Simulation summary

When a Ge•(Si₂Ge) dangling bond near the relaxed Si$_{0.75}$Ge$_{0.25}$(001)/SiO$_2$ boundary (0.9 Å into the Si0.75Ge0.25 from interface 1, total charge +1, reaction: Ge-H + H on an anion → bare Ge + H2) is calculated with r2SCAN meta-GGA (remark: one path at one site in one model; the reactants have a lower arrangement; the same calculation in HSE06 missed its lab check), the energy of the initial state relative to the neutral dangling bond alone, H2 in the gas and a hole at the valence edge of Si0.75Ge0.25 is 0.64 eV.